Computed values

Q: What does LDA give for tetragonal BiSbNb2O8 (space group No. 82) (remark: doubtful: it includes the strain energy of another functional's geometry)?
A: The mixing enthalpy with respect to I41/a BiNbO4 and I41/a SbNbO4 is 2.505 meV atom⁻¹.